DFT results

## 3R-AlCuO2, cadmium in an interstitial position (Cd_i)
the study of a defect in DD-RSH-CAM (with r²SCAN's lattice and size correction) results
DD-RSH-CAM donor transition level below the conduction band minimum: 1.46 eV
DD-RSH-CAM energy separation between the deepest defect level and the nearer of the VBM and CBM: 2.16 eV

## α-HgS, oxygen in an interstitial position (O_i)
the study of a defect in DD-RSH-CAM (with r²SCAN+rVV10's lattice and size correction) results
DD-RSH-CAM donor transition level below the conduction band minimum: 1.65 eV
DD-RSH-CAM energy separation between the deepest defect level and the nearer of the VBM and CBM: 0.66 eV